Computed values

formula	space group	theory	remark	bulk modulus [GPa]
rhombohedral Nb3PdS6	R-3, rhombohedral	DFT (PBEsol)	-	84
hexagonal Sc3Rh2PdGa3	P-62m, hexagonal	PET-OMat-S (machine-learned potential)	-	110
cubic YNp3Sb4	Pm-3m, cubic	PET-OMat-S (machine-learned potential)	-	55
monoclinic CsNaMgO2	C2/c, monoclinic	MACE-MPA-0 (machine-learned potential)	-	44
MgTe	Fm-3m	DFT (r2SCAN)	-	50
HfTiMo2N4	C2/m	PET-OMat-S (machine-learned potential)	-	276
orthorhombic TaW2ReSe8	Pmm2, orthorhombic	r2SCAN+D3(BJ)	doubtful: the cells may be in different spin or electronic states, so their differences needn't come from the stated change	53
orthorhombic Pd5Au3	Cmmm, orthorhombic	hybrid DFT (HSE06)	-	163
tetragonal Nb4Fe2NiPtSn4	I-4, tetragonal	DFT (r2SCAN)	-	167
rhombohedral PdRhSe3	R-3, rhombohedral	PET-OMAD-S (machine-learned potential)	-	114
trigonal KPbIrH6	P3m1, trigonal	DFT (PBEsol)	-	19
orthorhombic Cr2CoC	Pnma, orthorhombic	MACE-MPA-0 (machine-learned potential)	-	243
tetragonal Co2Pd2Ni	I4mm, tetragonal	DFT (PBEsol)	-	219
BaMgZnGa2	I-4m2	MACE-MPA-0 (machine-learned potential)	-	36
cubic Zr3InB	Pm-3m, cubic	PET-OMat-S (machine-learned potential)	-	111
monoclinic La2Ag2O5	C2/m, monoclinic	SevenNet-0 (machine-learned potential)	-	78
AuAg4	I4/mmm	EAM (force field)	-	110
hexagonal La2RuCo3	P63/mmc, hexagonal	DFT (PBEsol)	-	130
Ba2Mn2Al5In	I4/mmm	PET-OMat-S (machine-learned potential)	-	59
orthorhombic Ba2Mg5Ag5	Pmmm, orthorhombic	SevenNet-0 (machine-learned potential)	-	41
cubic ordered Cs0.5Rb0.5NbN2	F-43m, cubic	DFT (r2SCAN)	-	103
tetragonal BaAg4As2	P42/mnm, tetragonal	DFT (PBEsol)	-	79
tetragonal HgMoNi2	P4/mmm, tetragonal	PET-OMat-S (machine-learned potential)	-	164
monoclinic AuAsO4	C2/c, monoclinic	N12	doubtful: it relaxed to a cell whose proportions differ from the given one's by over 8%	26